Y3Si6N11 (P4bm); DFT-r2SCAN (remark: without LO-TO splitting); highest optical phonon frequency at Γ: 1193 cm⁻¹
Ag2Mo3Te3O16 (C2); DFT-r2SCAN (remark: has imaginary modes; without LO-TO splitting); highest optical phonon frequency at Γ: 935 cm⁻¹